{"compound": "BeZnSn2As4", "space_group": "I-42m", "method": "DFT (PBEsol)", "lowest optical phonon frequency at Γ (imaginary shown as negative) [cm^-1]": 67.62}
{"compound": "Cd3ZnS3Se", "space_group": "Cm", "method": "DFT (PBEsol)", "lowest optical phonon frequency at Γ (imaginary shown as negative) [cm^-1]": 39.83}
{"compound": "CaAuSb", "space_group": "#186", "method": "DFT (PBEsol)", "lowest optical phonon frequency at Γ (imaginary shown as negative) [cm^-1]": 52.38}
{"compound": "Ca6IrAg5", "space_group": "Cmmm", "method": "DFT (PBEsol)", "lowest optical phonon frequency at Γ (imaginary shown as negative) [cm^-1]": 26.61}
{"compound": "Ti3CoZn2", "space_group": "#123", "method": "MACE-MPA-0 (machine-learned potential)", "lowest optical phonon frequency at Γ (imaginary shown as negative) [cm^-1]": 85.62}
{"compound": "ZrPd2Au", "space_group": "#139", "method": "EAM (force field)", "lowest optical phonon frequency at Γ (imaginary shown as negative) [cm^-1]": 92.86}
{"compound": "Hf5Zn3", "space_group": "P4/mmm", "method": "MACE-MPA-0 (machine-learned potential)", "lowest optical phonon frequency at Γ (imaginary shown as negative) [cm^-1]": 52.89}
{"compound": "Ca6AuZn5", "space_group": "#65", "method": "DFT (PBEsol)", "lowest optical phonon frequency at Γ (imaginary shown as negative) [cm^-1]": 41.24}
{"compound": "Sr5CaO6", "space_group": "#12", "method": "MACE-MPA-0 (machine-learned potential)", "lowest optical phonon frequency at Γ (imaginary shown as negative) [cm^-1]": 105.2}
{"compound": "CoAu2Zn5", "space_group": "I4/mmm", "method": "PET-OMat-S (machine-learned potential)", "lowest optical phonon frequency at Γ (imaginary shown as negative) [cm^-1]": 53.34}
{"compound": "Nb3Pd2", "space_group": "#139", "method": "DFT (PBEsol)", "lowest optical phonon frequency at Γ (imaginary shown as negative) [cm^-1]": 83.81}
{"compound": "Rb2NaAs", "space_group": "P63/mmc", "method": "MACE-MPA-0 (machine-learned potential)", "lowest optical phonon frequency at Γ (imaginary shown as negative) [cm^-1]": 30.95}
{"compound": "Ti3Cu4Al2", "space_group": "#164", "method": "EAM (force field)", "lowest optical phonon frequency at Γ (imaginary shown as negative) [cm^-1]": 61.77}
{"compound": "ZrPt7Ge2", "space_group": "#139", "method": "MACE-MPA-0 (machine-learned potential)", "lowest optical phonon frequency at Γ (imaginary shown as negative) [cm^-1]": 58.53}
{"compound": "RuCuZn2", "space_group": "#166", "method": "SevenNet-l3i5 (machine-learned potential)", "lowest optical phonon frequency at Γ (imaginary shown as negative) [cm^-1]": 64.07}
{"compound": "VSnS4", "space_group": "#14", "method": "DFT (PBEsol)", "lowest optical phonon frequency at Γ (imaginary shown as negative) [cm^-1]": 43.13}